Computed values

adsorbate-free rutile-type GeO₂(110), ordered monolayer of the thiol C6H6S (R-SH → RS* + H*, R = phenyl, H* on a surface anion) by rev-vdW-DF2 (remark: not checked against measurements; sensitive to the slab's thickness; a small difference, which magnifies errors; at one density or more, not every molecule is bonded to the surface; at one density or more, protons moved, so the layer isn't quite the equation's product) => reaction energy ΔE_r per molecule inserted into the monolayer (from 3.74 to 4.20 molecules/nm², negative if downhill) -1.4 eV
TiN(111), with a full layer of O in the places of the next N, and H on one O in three, reaction O-H* + InMe3 → O-InMe2* + CH4 (first ligand exchange), 0.93 nm² surface cell by RPBE//r²SCAN+rVV10 (remark: not checked against measurements) => adsorption energy before reaction (negative if bound) 0.01 eV, reaction energy from separated reactants to separated products -1.12 eV, reaction energy ΔE, separated reactants → adsorbed products (before desorption) -0.98 eV, energy cost of desorbing the gaseous product from the surface -0.15 eV
a-SiO₂ with 4.1 surface OH sites per nm², band of the bend of OH bonded to Si (mixed with the motion of the slab's own bonds; the 3rd highest in wavenumber of 3 such; one mode per cell) at the reacting site before the step O-H* + SiMe3(NEt2) → O-SiMe2(NEt2)* + CH4, cell area 1.5 nm² by DFT (PBEsol) (remark: not checked against measurements; one small patch, and a learned potential made the glass; less sure, as it couples to atoms that were held; rough, from few k-points) => in-plane IR intensity per cell (x + y) 360 km/mol
layered hexagonal GaN co-doped with 16.7 cat% Zn and 16.7 cat% Si, held flat, epitaxial constraint: wurtzite-phase (0001), biaxial strain 0%, single quasirandom configuration, Ga₃₂Zn₈Si₈N₄₈ by r²SCAN+rVV10 (remark: not checked against measurements) => energy relative to the wurtzite film 561.4 meV per formula unit
zircon-type hafnium silicate, P_Si–Al_Si, charge -1, spin 1/2, about C1 symmetry, nucleus: Al with 4 O at 1.72 to 1.73 Å, part of the defect, 3.75 Å from the atom with the most spin by DD-PBE0 on HSE06 geometries (remark: this charge is never the stable one; the isotropic part lacks core polarization) => isotropic hyperfine parameter a for ²⁷Al -0.19 MHz, ²⁷Al dipolar hyperfine coupling b (A_∥ = a_iso + 2b) 0.25 MHz
insertion reaction SiH₂Cl₂ + GeH₂ → GeH₃SiHCl₂ in the gas phase by ωB97X-D3(BJ) => Hirshfeld charge at the Si center of the product 0.26 e, Hirshfeld charge at the Ge center of the product 0.18 e
interstitial Ti in amorphous Si₄O₅N₂, charge state q = +3, electron chemical potential at midgap, average over the cells' most stable sites by DD-PBE0 on r²SCAN geometries (remark: not checked against measurements; a learned potential made the glass) => insertion energy relative to an isolated Ti atom -1.25 eV
the reaction Ru(cymene)(chd)* → Ru(cyclo[CH2CHCHCHCHCH])(cymene)* + H* on Ru(10-15) precovered with 11.8 H per nm², 1.69 nm² cell, chd: 1,3-cyclohexadiene, cymene: p-cymene by rev-vdW-DF2 (remark: this method missed its lab check on clean surfaces' barriers; an adsorbate's ring lies on the surface, and has nearly left its metal; an adsorbed state may be short-lived; it may split as it lands; no saddle, as the path falls straight to the products) => activation energy along the proposed path, from the adsorbed reactant 0.09 eV
bare Ta(110), surface Ta atom (bonded to H and 10 Ta; level with the adsorbate-free surface's top heavy atom; one of 3 alike) beside reacted SiH3(NiPr2) (split into C6H14NSi (on Ta) and 3 × H (on Ta)), coverage 0.81 per nm² by r²SCAN+rVV10 (remark: other products may be lower) => Ta–H bond length 2.01 Å, lower end of the Ta–Ta bond-length range 2.76 Å, upper end of the Ta–Ta bond-length range 3.33 Å
reaction HCl* → Cl* + H* on Al/Rh-terminated RhAl(110) precovered with 6.9 Cl per nm², surface cell area 1.01 nm² by harmonic transition-state theory on RPBE//rev-vdW-DF2 (remark: an adsorbed state may be short-lived; the reactant is unbound in this method, so this means little) => log10 of the forward rate coefficient in s⁻¹ at 200 °C 9.4, log10 of the forward rate coefficient in s⁻¹ at 300 °C 10.1, log10 of the forward rate coefficient in s⁻¹ at 400 °C 10.6
bare amorphous Al2O3, etch step SF4(g) → F (on 1 Al) + SF3 (on 1 O) (SF4 breaking its S-F bond), 1.11 nm² cell by r²SCAN+rVV10 (remark: not checked against measurements; one patch of a glass that a learned potential made) => energy of reaction (infinitely separated reactants to product) -2.24 eV
Ga_As near the Al₂O₃/As-terminated GaAs(001) interface, 9.4 Å into the GaAs from interface 2, the lower As-terminated (001) face of GaAs against Al2O3, at a site bonded to 4 Ga by TASK (remark: one site in one model; shallow levels aren't counted) => equilibrium charge state with E_F = E_VBM of GaAs 0.00 e, equilibrium charge state with E_F at the conduction band edge of GaAs -2 e